Calculations on Y6CuAg5 [Immm, orthorhombic] with r²SCAN yield a cell volume per atom of 23.3 Å³/atom.
With r²SCAN, we obtain for AgCrSnS4 [Imma, orthorhombic] a shear modulus μ of 31.0 GPa, a Young's modulus E of 82.2 GPa, a ν of 0.33, a calculated density of 4.69 g cm⁻³, a bulk modulus (K) of 78.4 GPa and a universal elastic anisotropy index of 0.57. Measurements on AgCrSnS4 (cubic, Fd-3m) find a density of 4.752 g/cm³ (polycrystal, X-ray density from lattice parameter).
With r²SCAN, we obtain for La3Ga4Si6 [P-3m1, trigonal] a minimum Si–Si interatomic distance of 2.45 Å, a first-neighbor distance r(Ga–Si) of 2.49 Å and a first-neighbor distance r(La–Si) of 3.12 Å.
Calculations on BaCoRuO5 [P-1, triclinic] with r2SCAN+U yield a conduction-band effective mass of 1.30 m0.
With r²SCAN, we obtain for V6RuPd [Pm-3, cubic] a shear modulus μ of 105 GPa, a Young's modulus E of 273 GPa, a ν of 0.30, a calculated density of 7.90 g cm⁻³, a bulk modulus (K) of 227 GPa and a universal elastic anisotropy index of 0.35.
With r²SCAN, we obtain for ScRhPtSn [F-43m, cubic] a density of states at the Fermi level of 0.56 per eV per atom.
Calculations on HfZrMnFe [F-43m, cubic] with r²SCAN yield an average atomic basin volume of hafnium from Bader analysis of 16.5 Å^3, an average atomic basin volume of zirconium from Bader analysis of 15.5 Å^3, an average atomic basin volume of manganese from Bader analysis of 18.8 Å^3 and an average atomic basin volume of iron from Bader analysis of 19.3 Å^3.
Calculations on NdIrSi [P213] with r²SCAN yield a first-neighbor distance r(Ir–Si) of 2.32 Å and a first-neighbor distance r(Nd–Ir) of 3.09 Å.
Calculations on ZrGaGe [Cmcm, orthorhombic] with r²SCAN yield a Re(ε) at 633 nm of 11 and an imaginary part of the dielectric constant at a wavelength of 633 nm of 20.
With r²SCAN, we obtain for YNi2Si2 [I4/mmm, tetragonal] an elastic constant C11 of 256 GPa, an elastic constant C12 of 71.2 GPa, an elastic constant C13 of 105 GPa, an elastic constant C33 of 241 GPa, an elastic constant C44 of 91.4 GPa and an elastic constant C66 of 59.4 GPa.
With r2SCAN + SOC, we obtain for Ba5P3H [P6_3/mcm, hexagonal] a SOC-induced valence-band spin splitting of 0.00 meV, a linear-in-k valence-band spin-splitting parameter of 0.00 eV Å, an energy separation of the spin-split conduction bands of 0.00 meV and a linear spin-splitting coefficient of the conduction band of 0.00 eV Å.
With r²SCAN, we obtain for Zr2AlSi3 [Amm2, orthorhombic] a minimum Si–Si interatomic distance of 2.46 Å, a first-neighbor distance r(Al–Si) of 2.65 Å and a first-neighbor distance r(Zr–Si) of 2.72 Å.